Computed values

At the DFT-r2SCAN level, a sheet of Ti2WSe3Te3 (remark: doubtful: the cell and its end members may not have kept one structure) shows a ΔE_mix vs. isostructural 2D TiSeTe and 2D WSeTe of 71.30 meV atom⁻¹.